Calculated properties

| Crystal | Space group | Method | Remark | Bulk elastic modulus [GPa] |
|---|---|---|---|---|
| LaPd₂Sr | P4/mmm, No. 123 | GGA-PBEsol | - | 56 |
| As₆SiSn₅ | Cm, No. 8 | PET-MAD-S 1.6+D3(BJ) (machine-learned potential) | - | 31 |
| Cl₄F₄KRb₃ | Amm2, No. 38 | PET-MAD-S 1.6 (machine-learned potential) | - | 24 |
| ZrPd2O6 | P-31m | SevenNet-l3i5 (machine-learned potential) | - | 188 |
| Ba2MgS3 | P-3m1 | PET-MAD-S 1.6 (machine-learned potential) | - | 53 |
| AlGa₂N₄Y | I4̄, No. 82 | GGA-PBEsol | - | 164 |
| Br₃ClS₄Ti₂ | P1, No. 1 | HSE06+D3(BJ) | - | 29 |
| SSb₂Se₂ | C2/m, No. 12 | MACE-MPA-0+D3(BJ) (machine-learned potential) | doubtful: it relaxed to a cell whose proportions differ from the given one's by over 8% | 21 |